Calculations on TiSiC2 [P63mc] with r2SCAN yield a formation enthalpy of -0.21 eV per atom.
With LDA, we obtain for Al2O6SnSr [R32, No. 155] (remark: doubtful: it includes the strain energy of another functional's geometry) a formation enthalpy of -3.03 eV per atom.
With PBE, we obtain for Sr3ScNbO7 [I4mm] (remark: doubtful: it includes the strain energy of another functional's geometry) a formation enthalpy of -3.11 eV per atom.
With r2SCAN, we obtain for Al4NPSb2 [R3m] (remark: doubtful: it includes the strain energy of another functional's geometry) a formation enthalpy of -0.24 eV per atom.
With r2SCAN, we obtain for BiO6RuSr2 [Fm-3m, No. 225] (remark: not the ground state; doubtful: it includes the strain energy of another functional's geometry) a formation enthalpy of -2.00 eV per atom.
With SCAN, we obtain for BaO9Sr2Ta3 [P4/mmm, No. 123] (remark: doubtful: it includes the strain energy of another functional's geometry) a formation enthalpy of -3.14 eV per atom.
Calculations on ordered Ag3P0.5As0.5 [P4/mmm, No. 123] with PET-OMAD-S (machine-learned potential) yield a formation enthalpy of 0.12 eV per atom.
Calculations on Bi2FeMnO6 [R3, No. 146] with RPBE (remark: doubtful: it includes the strain energy of another functional's geometry) yield a formation enthalpy of -0.95 eV per atom.